Computed values

## NaAsP2O8 (C2/m)
r²SCAN results
atomic volume: 11.7 Å³ per atom

## RaGdSi4N7 (P63mc)
r²SCAN results
mean Ra Bader volume: 24.2 Å3
mean Gd Bader volume: 14.2 Å3
mean Si Bader volume: 3.5 Å3
mean N Bader volume: 15.6 Å3

## Sr3RuC4 (C2/m)
r²SCAN results
electron occupation of the 4d subshell per ruthenium atom: 7.8
mean energy of the filled ruthenium 4d states measured from the Fermi level: -1.60 eV
electron occupation of the 2p subshell per carbon atom: 3.4
mean energy of the filled carbon 2p states measured from the Fermi level: -4.74 eV

## Nd4Rh4Ge3 (C2/c)
r²SCAN results
remark: metallic, and in good metals electrons carry most of the heat
B/G ratio: 2.74
speed of sound (longitudinal): 4.23 km s⁻¹
transverse speed of sound: 2.10 km s⁻¹
average elastic wave velocity vm: 2.35 km s⁻¹
Debye characteristic temperature: 256 K
glass limit of κ_lat: 0.62 W/m·K

## Cs2TcCl4F2 (C2/m)
r2SCAN+rVV10 results
calculated Eg: 2.01 eV

## Y4GeSi3 (Pmm2)
r²SCAN results
mean imaginary part of the interband dielectric function from 800 to 2500 nm: 17

## Mg5PdAu2In2 (P4/mbm)
r²SCAN results
enthalpy of formation: -0.41 eV/atom

## La2Ni2Al (Immm)
r²SCAN results
average La Bader charge: 1.14 e
average Ni Bader charge: -1.24 e
average Al Bader charge: 0.20 e

## Mn(H2PO4)2·4H2O (P-1)
HSE06 results
largest magnitude of the magnetisation integrated over one Mn-centred atomic sphere: 4.28 μB

## Ca2GaSbSe5 (Cmc21)
r2SCAN+rVV10 results
bulk modulus B: 49 GPa

## Cs2TiSe3 (Cmcm)
r2SCAN with spin–orbit coupling results
SOC-induced valence-band spin splitting: 0.00 meV
valence-band spin-splitting constant: 0.00 eV Å
energy separation of the spin-split conduction bands: 0.00 meV
spin-splitting coefficient αCB: 0.00 eV Å

## Th2Pd (I4/mcm)
r²SCAN results
partial DOS of Th 6d states at EF per eV and Th atom: 0.90
partial DOS of Th 5f states at EF per eV and Th atom: 0.30
partial DOS of Pd 4d states at EF per eV and Pd atom: 0.16